DFT results

hemimorphite (Zn4Si2O7(OH)2·H2O)
functional: r2SCAN
remark: has imaginary modes
most negative phonon frequency: -96 cm-1
highest lattice vibrational frequency: 3727 cm-1
maximum longitudinal phonon frequency at the Gamma point: 3727 cm-1

La3MoO7 (No. 63)
functional: r²SCAN+U and HSE06
remark: has imaginary modes
electronic dielectric constant: 4.61
refractive index: 2.15
n_max − n_min: 0.017
below-gap reflectance: 0.133
α_el: 21.6 Å³ per formula unit
highest polar LO phonon frequency: 679 cm-1